Calculated properties

* defect chalcopyrite HgAl$_2$Te$_4$: an optimally tuned hybrid (PBE-based) optimally tuned short-range exact-exchange fraction 31.8 %, spatial spread of the Wannier orbital on which the hybrid functional is tuned 4.11 Å²
* demicheleite-(I) (bismuth sulfoiodide): an optimally tuned hybrid (PBE-based) optimally tuned short-range exact-exchange fraction 33.8 %, spatial spread of the Wannier orbital on which the hybrid functional is tuned 2.97 Å²
* KLiMoO4 (P63): an optimally tuned hybrid (PBE-based) optimally tuned short-range exact-exchange fraction 28.5 %, spatial spread of the Wannier orbital on which the hybrid functional is tuned 3.02 Å²
* Li3CuS2 (Ibam): an optimally tuned hybrid (PBE-based) optimally tuned short-range exact-exchange fraction 27.9 %, spatial spread of the Wannier orbital on which the hybrid functional is tuned 0.62 Å²
* Na$_2$BaSi$_2$O$_6$ (P2$_1$, No. 4): an optimally tuned hybrid (PBE-based) optimally tuned short-range exact-exchange fraction 38.5 %, spatial spread of the Wannier orbital on which the hybrid functional is tuned 0.91 Å²
* K$_2$SnO$_2$F$_2$ (I4/mmm, No. 139): an optimally tuned hybrid (PBE-based) optimally tuned short-range exact-exchange fraction 27.3 %, spatial spread of the Wannier orbital on which the hybrid functional is tuned 1.03 Å²
* rhombohedral perovskite lanthanum gallate: an optimally tuned hybrid (PBE-based) optimally tuned short-range exact-exchange fraction 24.3 %, spatial spread of the Wannier orbital on which the hybrid functional is tuned 1.51 Å²
* scandium oxybromide (Pmmn, No. 59): an optimally tuned hybrid (PBE-based) optimally tuned short-range exact-exchange fraction 46.3 %, spatial spread of the Wannier orbital on which the hybrid functional is tuned 1.73 Å²
* Pb2ZnWO6 (Cm): an optimally tuned hybrid (PBE-based) optimally tuned short-range exact-exchange fraction 20.5 %, spatial spread of the Wannier orbital on which the hybrid functional is tuned 1.39 Å²
* Nb2Br7F3 (C2): an optimally tuned hybrid (PBE-based) optimally tuned short-range exact-exchange fraction 40.3 %, spatial spread of the Wannier orbital on which the hybrid functional is tuned 1.78 Å²
* lithium thioindate (Cm, No. 8): an optimally tuned hybrid (PBE-based) optimally tuned short-range exact-exchange fraction 38.7 %, spatial spread of the Wannier orbital on which the hybrid functional is tuned 1.90 Å²
* magnesium indium selenide (I$\bar{4}$, No. 82): an optimally tuned hybrid (PBE-based) optimally tuned short-range exact-exchange fraction 33.3 %, spatial spread of the Wannier orbital on which the hybrid functional is tuned 2.38 Å²
* Bi$_2$OS$_2$ (P4/nmm, No. 129): an optimally tuned hybrid (PBE-based) optimally tuned short-range exact-exchange fraction 22.5 %, spatial spread of the Wannier orbital on which the hybrid functional is tuned 2.82 Å²
* KAuS$_2$ (P4/mbm, No. 127): an optimally tuned hybrid (PBE-based) optimally tuned short-range exact-exchange fraction 24.6 %, spatial spread of the Wannier orbital on which the hybrid functional is tuned 2.18 Å²
* BaCuSF (P4/nmm): an optimally tuned hybrid (PBE-based) optimally tuned short-range exact-exchange fraction 25.4 %, spatial spread of the Wannier orbital on which the hybrid functional is tuned 2.03 Å²